compound & case & method & result \\
\hline
[Ti(C$_7$H$_4$O$_3$)(OH)$_2$(H$_2$O)$_2$] in water & distorted octahedral, singlet, ligand bound by 1 carboxyl O and 1 phenolic O; ligand, in any protonation state: salicylate & ωB97M-V/SMD//B3LYP-D4 with no outer waters & HOMO energy -8.523 eV; E(LUMO) (may correspond to a diffuse state) 0.106 eV; implicit solvation energy -179.5 kJ mol⁻¹; electric dipole moment (μ) 16.92 D \\
aqueous [Sn(C2H3N3)(H2O)3]²⁺ & distorted seesaw, singlet, ligand bound by 1 ring N, protonated at ring N; ligand, in any protonation state: 1,2,4-triazole & ωB97M-V/SMD//B3LYP-D4 with no outer waters & HOMO energy -10.457 eV; E(LUMO) (may correspond to a diffuse state) 0.276 eV; implicit solvation energy -902.3 kJ mol⁻¹; dipole moment about the center of mass 11.77 D \\
[WO(O$_2$)(OH)$_2$(H$_2$O)$_2$] in water & distorted pentagonal bipyramidal, singlet, ligand bound by 2 O; ligand, in any protonation state: peroxide & ωB97M-V/SMD//B3LYP-D4 with no outer waters & HOMO energy -9.914 eV; E(LUMO) (may correspond to a diffuse state) 0.534 eV; implicit solvation energy -153.6 kJ mol⁻¹; electric dipole moment (μ) 12.68 D \\
aqueous species Ag(NH$_2$OH)(H$_2$O)$_3$⁺ & roughly seesaw, singlet, ligand bound by 1 amine N, protonated at O on N; ligand, in any protonation state: hydroxylamine & ωB97M-V/SMD//B3LYP-D4 with no outer waters & HOMO energy -9.709 eV; E(LUMO) (may correspond to a diffuse state) 0.381 eV; implicit solvation energy -274.1 kJ mol⁻¹; dipole moment about the center of mass 3.40 D \\
[Mo(H$_2$O)$_6$]3+ in water & octahedral, quartet & ωB97M-V/SMD//B3LYP-D4 with no outer waters & HOMO energy -9.803 eV; E(LUMO) (may correspond to a diffuse state) 0.199 eV; implicit solvation energy -1944.8 kJ mol⁻¹; dipole moment about the center of mass 5.13 D \\
C$_2$H$_4$O$_2$ dissolved in water & singlet, protonated at carboxyl O; ligand, in any protonation state: acetate & ωB97M-V/SMD//B3LYP-D4 with no outer waters & HOMO energy -10.770 eV; E(LUMO) (may correspond to a diffuse state) 0.988 eV; implicit solvation energy -27.4 kJ mol⁻¹; electric dipole moment (μ) 2.73 D \\
Zn(C$_4$H$_4$O$_6$)(OH)(H$_2$O)$_3$⁻ (aq) & distorted trigonal bipyramidal, singlet, ligand bound by 1 carboxyl O, protonated at alcohol O ×2; ligand, in any protonation state: L-tartrate & ωB97M-V/SMD//B3LYP-D4 with no outer waters & HOMO energy -9.733 eV; E(LUMO) (may correspond to a diffuse state) 0.557 eV; implicit solvation energy -370.0 kJ mol⁻¹; dipole moment about the center of mass 19.96 D \\
aqueous species Zn(C$_2$H$_8$N$_2$)(OH)(H$_2$O)$_2$⁺ & distorted trigonal bipyramidal, singlet, ligand bound by 2 amine N; ligand, in any protonation state: ethylenediamine & ωB97M-V/SMD//B3LYP-D4 with no outer waters & HOMO energy -10.001 eV; E(LUMO) (may correspond to a diffuse state) 0.605 eV; implicit solvation energy -322.3 kJ mol⁻¹; dipole moment about the center of mass 7.43 D \\
Cu(C$_3$H$_5$NO$_2$S)(H$_2$O)⁻ (aq) & distorted T-shaped, singlet, ligand bound by 1 amine N and 1 thiol S; ligand, in any protonation state: L-cysteinate & ωB97M-V/SMD//B3LYP-D4 with no outer waters & HOMO energy -7.467 eV; E(LUMO) (may correspond to a diffuse state) 0.647 eV; implicit solvation energy -363.9 kJ mol⁻¹; dipole moment about the center of mass 17.26 D \\
aqueous [Sn(C2H3O2)(OH)5]²⁻ & octahedral, singlet, ligand bound by 1 carboxyl O; ligand, in any protonation state: acetate & ωB97M-V/SMD//B3LYP-D4 with no outer waters & HOMO energy -9.887 eV; E(LUMO) (may correspond to a diffuse state) 0.633 eV; implicit solvation energy -881.9 kJ mol⁻¹; dipole moment about the center of mass 7.51 D \\
aqueous species La(OH)$_2$(H$_2$O)$_5$⁺ & distorted pentagonal bipyramidal, singlet & ωB97M-V/SMD//B3LYP-D4 with no outer waters & HOMO energy -10.076 eV; E(LUMO) (may correspond to a diffuse state) 0.329 eV; implicit solvation energy -486.4 kJ mol⁻¹; dipole moment about the center of mass 18.87 D \\
aqueous species Sr(H$_3$SiO$_4$)(H$_2$O)$_6$⁺ & distorted dodecahedral, singlet, ligand bound by 1 O and 1 OH, protonated at O ×2 and coordinated O; ligand, in any protonation state: silicate & ωB97M-V/SMD//B3LYP-D4 with no outer waters & HOMO energy -10.392 eV; E(LUMO) (may correspond to a diffuse state) 0.285 eV; implicit solvation energy -408.4 kJ mol⁻¹; dipole moment about the center of mass 20.32 D \\
aqueous [Mg(NH$_2$OH)(H$_2$O)$_5$]²⁺ ion & octahedral, singlet, ligand bound by 1 O on N, protonated at amine N; ligand, in any protonation state: hydroxylamine & ωB97M-V/SMD//B3LYP-D4 with no outer waters & HOMO energy -10.452 eV; E(LUMO) (may correspond to a diffuse state) 0.397 eV; implicit solvation energy -854.5 kJ mol⁻¹; dipole moment about the center of mass 3.07 D \\
SnCl$_3$⁻ (aq) & trigonal pyramidal, singlet & ωB97M-V/SMD//B3LYP-D4 with no outer waters & HOMO energy -8.656 eV; E(LUMO) (may correspond to a diffuse state) 0.769 eV; implicit solvation energy -199.1 kJ mol⁻¹; dipole moment about the center of mass 6.88 D \\
aqueous [CrO2(H3SiO4)(OH)] & tetrahedral, singlet, ligand bound by 1 O, protonated at O ×3; ligand, in any protonation state: silicate & ωB97M-V/SMD//B3LYP-D4 with no outer waters & HOMO energy -11.612 eV; E(LUMO) (may correspond to a diffuse state) -1.641 eV; implicit solvation energy -87.7 kJ mol⁻¹; electric dipole moment (μ) 7.19 D \\
[FeF$_3$(OH)]2- (solvent: water) & distorted tetrahedral, quintet & ωB97M-V/SMD//B3LYP-D4 with no outer waters & HOMO energy -7.244 eV; E(LUMO) (may correspond to a diffuse state) 0.972 eV; implicit solvation energy -907.7 kJ mol⁻¹; dipole moment about the center of mass 2.24 D \\